| Crystal | Space group | Case | Method | Remark | Surface formation energy [J/m^2] |
|---|---|---|---|---|---|
| lithium metagallate (LiGaO<sub>2</sub>) | I-42d, no. 122 | (110)-oriented surface, d<sub>slab</sub> = 6.3 Å | GGA-PBEsol | - | 1.31 |
| U<sub>2</sub>W | I4/mmm, no. 139 | (100)-oriented surface, d<sub>slab</sub> = 5.1 Å | HSE | doubtful: it includes the strain energy of another functional's geometry | 2.37 |
| Ba2CaF6 | Immm | (010) surface, 5.9 Å film | HSE | - | 0.55 |
| Sc<sub>3</sub>FeC<sub>4</sub> | Immm, no. 71 | (010)-oriented surface, d<sub>slab</sub> = 6.5 Å | GGA-PBEsol | - | 2.69 |
| Cs<sub>3</sub>AuGe<sub>4</sub> | Pmmn, no. 59 | (001)-oriented surface, d<sub>slab</sub> = 12.2 Å | r²SCAN | - | 0.42 |
| VMo<sub>4</sub> | C2/m, no. 12 | (001)-oriented surface, d<sub>slab</sub> = 10.7 Å | HSE | doubtful: it includes the strain energy of another functional's geometry | 3.48 |
| CuPtSb | F-43m, no. 216 | (110)-oriented surface, d<sub>slab</sub> = 8.6 Å | HSE | doubtful: it includes the strain energy of another functional's geometry | 0.93 |
| Ca<sub>2</sub>Pd<sub>6</sub>As<sub>3</sub> | P-62m, no. 189 | (10-10)-oriented surface, d<sub>slab</sub> = 18.9 Å | SevenNet-0 (machine-learned potential) | - | 0.69 |
| BaO<sub>6</sub>Br<sub>2</sub> | C2/c, no. 15 | (010)-oriented surface, d<sub>slab</sub> = 8.1 Å | MACE-MPA-0 (machine-learned potential) | - | 0.32 |
| Y<sub>6</sub>PSe<sub>3</sub>S<sub>2</sub> | C2/m, no. 12 | (010)-oriented surface, d<sub>slab</sub> = 5.9 Å | GGA-PBEsol | - | 1.07 |
| Ir<sub>4</sub>CoAl<sub>5</sub> | P4/mmm, no. 123 | (110)-oriented surface, d<sub>slab</sub> = 6.3 Å | BEEF-vdW | doubtful: it includes the strain energy of another functional's geometry | 2.10 |
| V<sub>2</sub>MoCr | Fm-3m, no. 225 | (110)-oriented surface, d<sub>slab</sub> = 8.4 Å | r2SCAN+rVV10 | - | 3.25 |
| BeCd<sub>4</sub>Te<sub>5</sub> | Imm2, no. 44 | (100)-oriented surface, d<sub>slab</sub> = 6.7 Å | r2SCAN+D3(BJ)+SOC | doubtful: it includes the strain energy of another functional's geometry | 0.39 |
| MgAg<sub>3</sub>Zn<sub>3</sub> | P6<sub>3</sub>/m, no. 176 | (10-10)-oriented surface, d<sub>slab</sub> = 13.0 Å | GGA-PBEsol | - | 1.10 |
| Ge3C2 | Imm2 | (110) surface, 8.1 Å film | LDA | doubtful: it includes the strain energy of another functional's geometry | 2.09 |
| Cd3S2Se | P63mc | (10-10) surface, 3.6 Å film | GGA-PBEsol | - | 0.30 |
| (100) Ag2CuSnSe4 surface | I-42m | 11.4 Å thick layer | HSE | doubtful: it includes the strain energy of another functional's geometry | 0.45 |
| Ti2Ru3Sb2 | R3m | (11-20) surface, 6.5 Å film | r2SCAN+SOC | doubtful: it includes the strain energy of another functional's geometry | 1.82 |
| YRh<sub>3</sub>P | I4mm, no. 107 | (100)-oriented surface, d<sub>slab</sub> = 7.9 Å | HSE | doubtful: it includes the strain energy of another functional's geometry | 1.75 |
| Ti2Pd2InBi | I-42d | (110) surface, 4.4 Å film | SevenNet-0+D3(BJ) (machine-learned potential) | - | 1.27 |
| CaIn2 | P63/mmc | (11-20) surface, 9.7 Å film | PET-MAD-S 1.6 (machine-learned potential) | - | 0.83 |
| BaNiSn | P2<sub>1</sub>3, no. 198 | (001)-oriented surface, d<sub>slab</sub> = 10.3 Å | PET-OMat-S (machine-learned potential) | - | 0.61 |
| RhPd<sub>4</sub> | R-3m, no. 166 | (10-11)-oriented surface, d<sub>slab</sub> = 4.7 Å | r²SCAN | - | 1.89 |
| Hf<sub>2</sub>NiC | Cmcm, no. 63 | (110)-oriented surface, d<sub>slab</sub> = 13.1 Å | HSE | doubtful: it includes the strain energy of another functional's geometry | 2.71 |